formula, symmetry, system, method, remark, result
Sn3AsTe2, P-1, "Cl_Te, on 1 of 12 sublattice sites", r²SCAN, -, density of states within about 0.4 eV of the Fermi level 0.357 states/eV per atom
magnesium scandium arsenide (Mg2ScAs2), P-3m1, -, HISS, -, density of states within about 0.4 eV of the Fermi level 0.349 states/eV per atom
hawleyite (CdS), -, "Gd_Cd, on 1 of 16 sublattice sites", r²SCAN, -, substitution energy -1.87 eV
intermetallic Nb2VMo, Fm-3m, "Mo_V⁰, 32 atoms per supercell", GGA-PBEsol, -, density of states within about 0.4 eV of the Fermi level 1.154 states/eV per atom
aluminum oxide (Al2O3), Pbcn, "Zr_Al, on 1 of 16 sublattice sites", AM05, doubtful: it includes the strain energy of another functional's geometry, substitution energy 1.89 eV
intermetallic BaCaZnIn(110), F-43m, slab thickness = 13.9 Å, GGA-PBEsol, -, calculated band gap 0.00 eV
Li2ReBr6, P-31m, -, r²SCAN, not the ground state; doubtful, hole mass (harmonic mean over directions) 1.456 m_e
gold indium antimonide (Au3In5Sb), Imm2, "(010)-oriented surface, slab thickness = 13.9 Å", r²SCAN, -, surface energy 0.63 J/m2